First-principles data

SevenNet-0 (machine-learned potential) gives hexagonal Hf6 In2 Rh1 (space group P6̄2m) a ΔH_f of -0.32 eV atom⁻¹. PET-OMAD-S (machine-learned potential) gives triclinic Al1 K1 S1 Se1 (space group P1̄) (P1̄ site ordering, fraction of unlike pairs = 43%) a ΔH_f of -1.19 eV atom⁻¹. revTPSS predicts that trigonal Au4 Bi3 Ga3 (space group P3m1) (remark: doubtful: it includes the strain energy of another functional's geometry) has a ΔH_f of -0.05 eV atom⁻¹. r2SCAN+rVV10 gives hexagonal Ca1 Cu3 Si2 (space group P6/mmm) (remark: doubtful: it includes the strain energy of another functional's geometry) a ΔH_f of -0.22 eV atom⁻¹.